First-principles data

G₀W₀@HSE06 gives Ga₂Ca₅Sb₆ [No. 55] (start: HSE06) a least direct gap by G0W0 from HSE06 of 0.58 eV and an excess of the least direct gap over the band gap by G0W0 from HSE06 of 0.00 eV. When it is measured, the optical gap is 0.43 eV (Ca5Ga2As6 type, optical absorption).

r2SCAN predicts that the (011̄8) Al₂Ti₅CN₂ surface [No. 166] has a surface energy of 2.08 J/m2.